Simulation summary

harmonic transition-state theory on r²SCAN+rVV10//rev-vdW-DF2 gives the reaction tmm* → CH2C(CH)CH2* + H* on Ru(10-11) (tmm: trimethylenemethane) (remark: the same calculation in rev-vdW-DF2 missed its lab check on barriers) a log10 of the forward rate constant in s⁻¹ at 200 °C of 9.0, a log10 of the forward rate constant in s⁻¹ at 300 °C of 9.7, a log10 of the forward rate constant in s⁻¹ at 400 °C of 10.3 and a log10 of the backward rate constant in site⁻¹ s⁻¹ at 300 °C and unit coverages of 6.9. B2GP-PLYP-D3(BJ)//ωB97X-D3(BJ) gives the gas-phase dissociative ionization e⁻ + TiCl2(NEt2) → TiCl2 + NEt2⁺ (rearranged) + 2 e⁻ (remark: not checked against measurements) a reaction threshold energy from thermochemistry at 0 K of 8.58 eV. r²SCAN-D4//ωB97X-D3(BJ) gives the gas-phase dissociation HfCpF → HfF + Cp (remark: not checked against measurements) a BDE at 0 K of 4.38 eV. r²SCAN gives near-interfacial V_O defect containing 2 added F atoms, a-HfO2 on a-In3GaZn2O8 (0.5 Å into the a-In3GaZn2O8 from interface 1) (remark: one site in one model; not checked against measurements) a binding energy (positive if bound) relative to 2 separate atoms of interstitial F 5.4 Å into the amorphous In3GaZn2O8, Fermi level at the CBM of amorphous In3GaZn2O8 of 4.12 eV. optB88-vdW//rev-vdW-DF2 gives CHCHCHCHCC adsorbed on Mo(110) (remark: the same calculation in rev-vdW-DF2 missed its lab check) a formation energy referenced to gas-phase CH4 and H2 of 4.55 eV. PW6B95-D3(BJ)//ωB97X-D3(BJ) predicts that TaI5 + Si2H6 → Ta(SiH3)I4 + SiH3I (silylation, gas phase) (remark: not checked against measurements) has an enthalpy change from reactants to products at 298 K of 26.7 kJ mol⁻¹. r²SCAN ΔSCF on r²SCAN+rVV10 geometries predicts that a Zr atom (bonded to 4 N, and to O of the surface) of intact adsorbed Zr(NMe2)4 on non-crystalline HfO2 carrying 6.7 OH per nm² of surface (adsorbed at a surface density of 0.84 × 10¹⁴ per cm²) (remark: its lab check passed, but had no case like this; one small patch, and a learned potential made the glass; its calibration, in a metal, may not carry over; at best metastable, as a reacted form is lower; a bond of the surface opens; less sure for a transition metal in a compound) has an EB(Zr 3d5/2) (adsorbate-free surface E_vac = 0, calibrated to one experimental line) of 185.18 eV. rev-vdW-DF2 gives breakdown of Co(CH2CHCH)(CO)3 already adsorbed on cobalt (0001) into Co(CO)3* and CH2CHCH* (remark: this method puts whole depositions too far uphill; a ligand is bound by another atom than usual) a ΔE_rxn (species adsorbed separately) of -0.14 eV. r²SCAN on HSE06 geometries predicts that an As-for-Si substitution next to a Mg-for-Si substitution in low quartz (silicon dioxide) (charge 0, spin 1/2, about C1 symmetry, nucleus: O with 2 Si at 1.61 to 1.63 Å, 5.03 Å from the atom with the most spin) (remark: HSE06, which gave the structure, may spread the hole too far; in a test radical the isotropic part was over 25% off the all-electron value) has a ¹⁷O A_iso of -6.28 MHz and an axial component of the ¹⁷O hyperfine tensor, (A∥ − A_iso)/2 of -6.24 MHz. r²SCAN gives interstitial O at the Σ5 (210)[001] symmetric tilt grain boundary in CsCl-type NiAl (most stable interstitial site, one solute atom per 0.73 nm²) (remark: not checked against measurements) an E_seg relative to a bulk NiAl interstitial site (negative = bound) of -2.22 eV. GGA-PBEsol predicts that the (401)[010] symmetric tilt grain boundary in rutile TiO2 (remark: not checked against measurements; may depend on the cell's size; a lower structure may exist; the boundary is a wide layer) has a γGB of 0.960 J/m2. harmonic transition-state theory on rev-vdW-DF2 predicts that cyclo[C(CH2)CHCHCHCH]* + O* → cyclo[C(CH)CHCHCHCH]* + OH* on Rh(211) (remark: this method missed its lab check on barriers) has a base-10 logarithm of the per-site forward rate constant in s⁻¹ at 200 °C and unit coverages of 1.3, a base-10 logarithm of the per-site forward rate constant in s⁻¹ at 300 °C and unit coverages of 3.3, a base-10 logarithm of the per-site forward rate constant in s⁻¹ at 400 °C and unit coverages of 4.8 and a log10 of the backward rate constant in site⁻¹ s⁻¹ at 300 °C and unit coverages of 4.7. r²SCAN on r²SCAN+rVV10 geometries gives a Si atom (in C5H15N2Si; bonded to 2 N and C, and to 2 W of the surface) of reacted SiMe2(NMe2)2 (split into C5H15N2Si (on W) and CH3 (on W)) on adsorbate-free W (110) facet (adsorbed at a surface density of 0.88 × 10¹⁴ per cm²) (remark: other products may be lower) a Q_Bader of Si (ground state) of 1.89 e, a final-state Bader charge of Si, including the core-hole charge of 1.35 e and an increase in the adsorbate's Bader electron population with the core hole (an overestimate of the charge transfer) of 0.92. r²SCAN+rVV10 on rescaled PBEsol geometries gives the step along [010] on the (100) surface of iridium (Ir) (No. 225) (non-reconstructed (301) vicinal slab, 1 ML step height, 5.8 Å terrace width) (remark: this method missed its lab check) an energy to form one repeat length of step edge of 534 meV and a formation energy per unit length of step edge of 138.8 meV/Å. GGA-PBEsol predicts that interstitial N in a stack of orthorhombic Hf0.5Zr0.5O2 between W(001) electrodes (1.5 Å from the electrode's outer plane at interface 1, 7.5×10¹³ per cm²) (remark: one site in one model; another form of the defect shifts it differently; the oxide holds a little charge at the Fermi level; only its sign was checked against measurements) has a change in n-type Schottky barrier height, ΔSBH_n (positive with rising EWF) of -0.08 eV. RPBE//r²SCAN+rVV10 gives the reaction Hf* + F* + Sn(acac)2(g) → Hf(acac)* + SnF(acac)(g) at the added Hf atom (originally bonded to 6 F) on (100) surface of HfF4 with one extra HfF4 unit (simulation cell with a 1.52 nm² cross-section parallel to the surface) (remark: not checked against measurements) a ligand uptake energy (negative = exothermic) of -1.08 eV.